First-principles data

crystal  symmetry  theory  result
PtSc24Te12S23  Pmm2  HSEsol  theoretical electronic band gap Eg with SOC included 1.42 eV; mass density 4.06 g/cm³; energy relative to the most stable decomposition products 52 meV per atom
Ag15Al16RhSe24S8  P1  r²SCANh  theoretical electronic band gap Eg with SOC included 2.04 eV; mass density 4.75 g/cm³; energy relative to the most stable decomposition products 26 meV per atom
Li2Mg3BeIn2Te8  P-4  HSE06  theoretical electronic band gap Eg with SOC included 2.33 eV
Lu3AuTa12O36  Pm  r²SCANh  theoretical electronic band gap Eg with SOC included 2.87 eV; mass density 9.02 g/cm³; energy relative to the most stable decomposition products 44 meV per atom
CuAu7(SeO3)8  P1  HSE06  theoretical electronic band gap Eg with SOC included 1.26 eV
Sr16Ti7IrO31F  P4mm  r²SCANh  theoretical electronic band gap Eg with SOC included 1.37 eV; mass density 5.34 g/cm³; energy relative to the most stable decomposition products 15 meV per atom
Mg11PtW12O48  P2  r²SCANh  theoretical electronic band gap Eg with SOC included 1.74 eV; mass density 7.25 g/cm³; energy relative to the most stable decomposition products 25 meV per atom
Hg18GeS20  P-42m  HSE06  theoretical electronic band gap Eg with SOC included 0.62 eV
Ba4Fe3Cr(SO4)8  P1  r²SCAN+U  theoretical electronic band gap Eg with SOC included 2.34 eV
Y17FeMo6O36  P1  r²SCAN+U  theoretical electronic band gap Eg with SOC included 1.49 eV
La5Y5Th5H4O20F6  Cm  HSE06  theoretical electronic band gap Eg with SOC included 5.57 eV; mass density 7.01 g/cm³; energy relative to the most stable decomposition products 36 meV per atom
Mg6NbSb2N9  C2/m  HSE06  theoretical electronic band gap Eg with SOC included 2.76 eV
TlIn18Sb5S36  Pm  HSEsol  theoretical electronic band gap Eg with SOC included 1.93 eV; mass density 4.64 g/cm³; energy relative to the most stable decomposition products 68 meV per atom
Sr16PdTi7O32  P4/mmm  r²SCANh  theoretical electronic band gap Eg with SOC included 2.59 eV; mass density 5.18 g/cm³; energy relative to the most stable decomposition products -1 meV per atom
Mg16Cd7Sb2Te23  P1  HSEsol  theoretical electronic band gap Eg with SOC included 1.41 eV; mass density 4.47 g/cm³; energy relative to the most stable decomposition products 59 meV per atom
AgAl27Sn14Te14  P1  HSEsol  theoretical electronic band gap Eg with SOC included 0.60 eV; mass density 4.31 g/cm³; energy relative to the most stable decomposition products 90 meV per atom